At the r²SCAN+rVV10 level, monoclinic Al2SnO5 (space group C2/c, #15) shows a magnetization M of 0.00 μB/atom.